- Al4 Co4 Ru1 Si1 (Amm2, no. 38): PBEsol mass per unit volume 6.832 g/cm3, mean nearest-neighbour distance 2.405 Å, unit-cell parameter a 2.920 Å, b lattice parameter 3.975 Å, c-axis lattice parameter 19.80 Å, average distance from Al to its 8 nearest neighbors 2.481 Å
- Al1 As2 In5 Sb4 (Pm, no. 6), indium-site tin (site 1 of 5), substituted fraction x = 1/10: PBEsol (remark: doubtful) substitutional energy 0.54 eV
- Ca1 Zn5 Zr4(101) slab (P4/mmm, no. 123), 9.9 Å thick film: AM05 theoretical energy gap 0.00 eV
- NbRh (P4/mmm), Hf substituting for Nb, 1 in 16: HSE06 (remark: doubtful) substitutional energy -0.77 eV
- Ge3 Sn1(11-20) slab (R3m, no. 160), H-terminated 6.3 Å slab: r2SCAN surface energy referenced to the bulk and molecular H2 0.333 J/m²
- B1 C1 Li1(11-20) slab (P63/mmc, no. 194), 4.1 Å thick film: HSE06@PBE theoretical minimum direct band gap 1.159 eV
- Nb4 O5 (P42/nmc, no. 137), niobium-site lanthanum, substituted fraction x = 1/16: r2SCAN+SOC density of states N(E) averaged over approximately E_F ± 0.4 eV 0.287 states/eV per atom
- ZrS2I2 (P-1): evGW0@r2SCAN theoretical widest DOS gap near the Fermi level E_F 2.592 eV, theoretical gap between the highest occupied and lowest unoccupied levels 2.592 eV
- Al4 Co1 Ni4 Ti1 (P1, no. 1): r2SCAN unit-cell parameter a 4.074 Å, b lattice parameter 5.007 Å, c-axis lattice parameter 6.430 Å
- Al2 As1 Bi1(110) slab (I-42d, no. 122), 8.5 Å thick film: rev-vdW-DF2 E_vac − E_CBM 4.19 eV
- Br1 Co1 Se1 (P-1, no. 2), selenium-site bismuth, substituted fraction x = 1/12: mBEEF net magnetic moment of the simulation cell (spin only) 1 μ_B, largest single-site spin moment (m_max) 0.526 μ_B
- Mg6 S1 Se4 Te1 (C2/m, no. 12): HSE06 theoretical energy gap 2.25 eV
- Ti3 W4(0001) slab (R-3m, no. 166), 19.0 Å thick film: PBEsol theoretical energy gap 0.00 eV
- O9 Te4 (R-3, no. 148), tellurium-site arsenic (6-fold site), substituted fraction x = 1/8: LDA (remark: doubtful) net magnetic moment of the simulation cell (spin only) 0.329 μ_B, largest single-site spin moment (m_max) 0.015 μ_B
- GdPdBi (F-43m), (110) surface, 4.7 Å film: r2SCAN E_vac − E_CBM 3.26 eV
- HfTiGe4 (Amm2), (010) surface, 5.6 Å film: vdW-DF2 density of states N(E) averaged over approximately E_F ± 0.2 eV 0.746 states/eV per atom